{"formula": "Hf5Nb", "sg": "#25", "xc": "PET-OMAD-S (machine-learned potential)", "lowest zone-center optical phonon frequency (negative if imaginary) [cm⁻¹]": -87.17}
{"formula": "PtPdNi2Ge4", "sg": "#6", "xc": "MACE-MPA-0 (machine-learned potential)", "lowest zone-center optical phonon frequency (negative if imaginary) [cm⁻¹]": 66.40}
{"formula": "K2NiO2", "sg": "#139", "case": "biaxially strained by -2.4% in the (001) plane", "xc": "PW91", "lowest zone-center optical phonon frequency (negative if imaginary) [cm⁻¹]": 96.74}
{"formula": "GaBP2", "sg": "#156", "case": "under uniaxial strain of +2% in the [0001] direction", "xc": "PET-MAD-S 1.6 (machine-learned potential)", "lowest zone-center optical phonon frequency (negative if imaginary) [cm⁻¹]": 139.1}
{"formula": "ordered Sn0.5Ge0.25Si0.25O2", "sg": "#82", "xc": "rigid-ion Morse (force field)", "lowest zone-center optical phonon frequency (negative if imaginary) [cm⁻¹]": 44.88}
{"formula": "ordered Sn0.2Si0.8C", "sg": "#160", "xc": "PET-OMat-S (machine-learned potential)", "lowest zone-center optical phonon frequency (negative if imaginary) [cm⁻¹]": 105.0}
{"formula": "ordered SnSe1.25S0.75", "sg": "#8", "case": "under uniaxial strain of +3% in the [001] direction", "xc": "PBE+D3(BJ)", "lowest zone-center optical phonon frequency (negative if imaginary) [cm⁻¹]": 58.72}
{"formula": "Pb3GeSn2", "sg": "Cm", "xc": "MACE-MPA-0 (machine-learned potential)", "lowest zone-center optical phonon frequency (negative if imaginary) [cm⁻¹]": 23.24}
{"formula": "ordered CdSe0.5Te0.5", "sg": "#156", "xc": "PBE+D3+U", "lowest zone-center optical phonon frequency (negative if imaginary) [cm⁻¹]": 29.21}
{"formula": "InGaS2", "sg": "R3m", "xc": "PBE+D3(BJ)", "lowest zone-center optical phonon frequency (negative if imaginary) [cm⁻¹]": 56.22}
{"formula": "AuPb4", "sg": "Ccce", "xc": "DFT-PBEsol", "lowest zone-center optical phonon frequency (negative if imaginary) [cm⁻¹]": 19.68}
{"formula": "BaSi2", "sg": "P6/mmm", "case": "at 1 GPa", "xc": "SevenNet-0 (machine-learned potential)", "lowest zone-center optical phonon frequency (negative if imaginary) [cm⁻¹]": -37.60}
{"formula": "Al3As2Sb", "sg": "#156", "xc": "PET-OMAD-S (machine-learned potential)", "lowest zone-center optical phonon frequency (negative if imaginary) [cm⁻¹]": 53.35}
{"formula": "AuGaSeTe", "sg": "P4/mmm", "xc": "MACE-MPA-0 (machine-learned potential)", "lowest zone-center optical phonon frequency (negative if imaginary) [cm⁻¹]": 37.18}
{"formula": "ordered AlSb0.5As0.5", "sg": "#160", "case": "(0001) in-plane biaxial strain of -2.4%, no out-of-plane cell relaxation", "xc": "PET-OMat-S (machine-learned potential)", "lowest zone-center optical phonon frequency (negative if imaginary) [cm⁻¹]": 53.90}
{"formula": "Mn2Co2PdNi3", "sg": "#25", "xc": "PET-OMat-S (machine-learned potential)", "lowest zone-center optical phonon frequency (negative if imaginary) [cm⁻¹]": 131.7}
{"formula": "Li4AsI", "sg": "I4/mmm", "xc": "DFT (LDA)", "lowest zone-center optical phonon frequency (negative if imaginary) [cm⁻¹]": -60.56}
{"formula": "PbSnS2", "sg": "R-3m", "xc": "PET-OMAD-S (machine-learned potential)", "lowest zone-center optical phonon frequency (negative if imaginary) [cm⁻¹]": 42.53}
{"formula": "PtS", "sg": "#131", "case": "biaxially strained by -1% in the (001) plane", "xc": "optB88-vdW", "lowest zone-center optical phonon frequency (negative if imaginary) [cm⁻¹]": 99.30}
{"formula": "Co3Pd4Ni3", "sg": "Cm", "xc": "PET-OMat-S (machine-learned potential)", "lowest zone-center optical phonon frequency (negative if imaginary) [cm⁻¹]": 81.00}
{"formula": "InGa3AlP5", "sg": "R3m", "case": "+1.5% biaxial strain in the (0001) plane", "xc": "DFT-PBEsol", "lowest zone-center optical phonon frequency (negative if imaginary) [cm⁻¹]": 47.31}
{"formula": "MnFeAuAl", "sg": "#216", "xc": "MACE-MPA-0 (machine-learned potential)", "lowest zone-center optical phonon frequency (negative if imaginary) [cm⁻¹]": 141.9}
{"formula": "MgHfSi", "sg": "#194", "xc": "PET-MAD-S 1.6 (machine-learned potential)", "lowest zone-center optical phonon frequency (negative if imaginary) [cm⁻¹]": 133.5}
{"formula": "TiNiSi4", "sg": "R-3m", "xc": "MACE-MPA-0 (machine-learned potential)", "lowest zone-center optical phonon frequency (negative if imaginary) [cm⁻¹]": 143.3}